Calculated properties

formula & case & theory & remark & result \\
\hline
α-cristobalite SiO$_{2}$(101) slab terminated with F at an areal density of 4.9 nm⁻² & etch step (*O)2SiF2 + ClF3(g) → (*O)SiF3 + *OClF2 (ClF3 breaking the Si-O back bond; once the site has reacted with 1 HF), lateral cell size: 1.63 nm² & transition-state theory on r2SCAN+rVV10 & this method missed its lab check on barriers; a lower path may exist & log10 of the rate of crossing the barrier in s⁻¹ (from the gas at 1 Torr, per free site, 25 °C) -7.9; log10 of the rate of crossing the barrier in s⁻¹ (from the gas at 1 Torr, per free site, 250 °C) -4.4; log10 of the rate of crossing the barrier in s⁻¹ (from the gas at 1 Torr, per free site, 600 °C) -2.3; log10 of the rate constant of crossing the barrier in s⁻¹ (from the adsorbed state, 25 °C) -2.0; log10 of the rate constant of crossing the barrier in s⁻¹ (from the adsorbed state, 250 °C) 3.6; log10 of the rate constant of crossing the barrier in s⁻¹ (from the adsorbed state, 600 °C) 6.5 \\
a-InGaZnO$_{4}$ obtained at a quenching rate of 3 K ps⁻¹ & O atom (bonded to 2 In, 1 Ga and 1 Zn; 3.21 Å from the defect) at an O vacancy (charge 0; the missing O was bonded to 2 In, 1 Ga and 1 Zn; nearest metals Zn at 1.5 Å, In at 1.9 Å, Ga at 2.1 Å, In at 3.0 Å and Ga at 3.6 Å) & LAK on r2SCAN geometries & such values missed their lab check; a learned potential made the glass; includes a lasting rearrangement of the glass & quadrupole coupling C_Q of ¹⁷O 3.62 MHz \\